{"formula": "adsorbate-free Rh (111) facet", "case": "C atom (in CO; bonded to O, and to 3 Rh of the surface) of reacted Cr(CO)6 (split into C4CrO4 (on Rh) and 2 × CO (on Rh)), at a coverage of 1.01/nm²", "xc": "r²SCAN+rVV10", "remark": "other products may be lower", "carbon–oxygen bond length [Å]": 1.18, "minimum C–Rh bond distance to the substrate [Å]": 2.06, "longest C–Rh bond length to the surface [Å]": 2.09, "height relative to the topmost heavy atom of the surface before adsorption [Å]": 1.4}
{"formula": "adsorbate-free W (110) facet", "case": "C atom (bonded to O and Co, and to 3 W of the surface; one of 2 alike) of intact adsorbed CoCp(CO)2, at a coverage of 0.88/nm²", "xc": "r²SCAN+rVV10", "remark": "at best metastable, as a reacted form is lower", "carbon–oxygen bond length [Å]": 1.38, "carbon–cobalt bond length [Å]": 1.92, "minimum C–W bond distance to the substrate [Å]": 2.10, "longest C–W bond length to the surface [Å]": 2.25, "height relative to the topmost heavy atom of the surface before adsorption [Å]": 1.3}